Calculated properties

According to r2SCAN, the Sb–vacancy pair (Sb_Si–Va_Si) in silicon (Si) (in the lowest form on its migration path) (remark: a rival form or path lies close; this method missed its lab check) has a lowest principal elastic dipole moment at charge +1 and EF = Ev (positive sign: defect expands the lattice) of -5.1 eV, an elastic dipole P_mid (intermediate eigenvalue, positive for outward expansion of the crystal), charge +1, EF = VBM of -5.1 eV and an elastic dipole tensor, max. principal value (q = +1, EF at VBM, > 0 for expansion) of 7.5 eV.

According to DD-r²SCAN, Zr-site Mn in monoclinic zirconium dioxide (P21/c) (in its lowest form at each charge) (remark: the supercell may bias an open shell's anisotropy; not checked against measurements) has a minimum principal component of the elastic dipole tensor for q = 0 (positive = expansive) of -18.1 eV, an intermediate eigenvalue of the elastic dipole tensor in charge state 0 (positive for lattice expansion) of -6.7 eV and a largest principal value of the elastic dipole tensor in charge state 0 (positive for lattice expansion) of -1.5 eV.

According to HSE06, Si-site S in 4H-silicon carbide (in its lowest form at each charge) (remark: the same atoms are lower as another defect; not checked against measurements) has a lowest principal elastic dipole moment at charge +1 and EF = Ev (positive sign: defect expands the lattice) of -5.6 eV, an elastic dipole P_mid (intermediate eigenvalue, positive for outward expansion of the crystal), charge +1, EF = VBM of 0.3 eV and an elastic dipole tensor, max. principal value (q = +1, EF at VBM, > 0 for expansion) of 12.2 eV.

According to HSE06, the vacancy–H complex (Va_O–H_i) in c-indium(III) oxide (in its lowest form at each charge) (remark: the pair may not be bound; not checked against measurements) has a lowest principal elastic dipole moment at charge +3 and EF = Ev (positive sign: defect expands the lattice) of 7.2 eV, an elastic dipole P_mid (intermediate eigenvalue, positive for outward expansion of the crystal), charge +3, EF = VBM of 10.6 eV and an elastic dipole tensor, max. principal value (q = +3, EF at VBM, > 0 for expansion) of 12.3 eV.

According to r2SCAN, the Li–vacancy complex (Li_Mg–Va_Mg) in magnesium oxide (MgO) (in its lowest form at each charge) (remark: the supercell may bias an open shell's anisotropy; not checked against measurements) has a lowest principal elastic dipole moment at charge -1 and EF = Ev (positive sign: defect expands the lattice) of 0.2 eV, an elastic dipole P_mid (intermediate eigenvalue, positive for outward expansion of the crystal), charge -1, EF = VBM of 1.2 eV and an elastic dipole tensor, max. principal value (q = -1, EF at VBM, > 0 for expansion) of 2.0 eV.

According to r2SCAN, the vacancy–H complex (Va_Ca–H_i) in alpha-calcium fluoride (in its lowest form at each charge) (remark: the supercell may bias an open shell's anisotropy; not checked against measurements) has a minimum principal component of the elastic dipole tensor for q = 0 (positive = expansive) of -3.5 eV, an intermediate eigenvalue of the elastic dipole tensor in charge state 0 (positive for lattice expansion) of 4.8 eV and a largest principal value of the elastic dipole tensor in charge state 0 (positive for lattice expansion) of 5.0 eV.

According to r2SCAN, Si on Y's site next to a vacancy of O in cubic Y2O3 (Ia-3) (in its lowest form at each charge) (remark: the supercell may bias an open shell's anisotropy; not checked against measurements) has a lowest principal elastic dipole moment at charge +2 and EF = Ev (positive sign: defect expands the lattice) of -14.7 eV, an elastic dipole P_mid (intermediate eigenvalue, positive for outward expansion of the crystal), charge +2, EF = VBM of -12.6 eV and an elastic dipole tensor, max. principal value (q = +2, EF at VBM, > 0 for expansion) of -8.5 eV.

At the HSE06 level, the Sn–vacancy complex (Sn_La–Va_La) in hexagonal lanthana (in the lowest form on its migration path) (remark: a rival form or path lies close; depends on the cell's size; not checked against measurements) shows a lowest principal elastic dipole moment at charge -2 and EF = Ev (positive sign: defect expands the lattice) of -4.8 eV, an elastic dipole P_mid (intermediate eigenvalue, positive for outward expansion of the crystal), charge -2, EF = VBM of 2.1 eV and an elastic dipole tensor, max. principal value (q = -2, EF at VBM, > 0 for expansion) of 5.4 eV.

At the DD-r²SCAN level, F on O's site in monoclinic HfO2 (P21/c) (in its lowest form at each charge) (remark: the supercell may bias an open shell's anisotropy; not checked against measurements) shows a minimum principal component of the elastic dipole tensor for q = 0 (positive = expansive) of 0.1 eV, an intermediate eigenvalue of the elastic dipole tensor in charge state 0 (positive for lattice expansion) of 1.1 eV and a largest principal value of the elastic dipole tensor in charge state 0 (positive for lattice expansion) of 5.9 eV.

According to r2SCAN, a N interstitial defect in IGZO (InGaZnO4) (P2/m) (with its cations ordered, in its lowest form at each charge) (remark: the supercell may bias an open shell's anisotropy; not checked against measurements) has a minimum principal component of the elastic dipole tensor for q = 0 (positive = expansive) of 8.4 eV, an intermediate eigenvalue of the elastic dipole tensor in charge state 0 (positive for lattice expansion) of 8.5 eV and a largest principal value of the elastic dipole tensor in charge state 0 (positive for lattice expansion) of 20.1 eV.

At the HSE06 level, the Al–O complex (Al_Si–O_i) in beta-silicon nitride (P63/m) (in its lowest form at each charge) (remark: the supercell may bias an open shell's anisotropy; not checked against measurements) shows a lowest principal elastic dipole moment at charge +1 and EF = Ev (positive sign: defect expands the lattice) of 8.2 eV, an elastic dipole P_mid (intermediate eigenvalue, positive for outward expansion of the crystal), charge +1, EF = VBM of 13.5 eV and an elastic dipole tensor, max. principal value (q = +1, EF at VBM, > 0 for expansion) of 13.9 eV.

At the DD-r²SCAN level, P on Al's site in α-Al2O3 (R-3c) (in its lowest form at each charge) (remark: the supercell may bias an open shell's anisotropy; not checked against measurements) shows a lowest principal elastic dipole moment at charge -1 and EF = Ev (positive sign: defect expands the lattice) of 9.9 eV, an elastic dipole P_mid (intermediate eigenvalue, positive for outward expansion of the crystal), charge -1, EF = VBM of 22.4 eV and an elastic dipole tensor, max. principal value (q = -1, EF at VBM, > 0 for expansion) of 22.4 eV.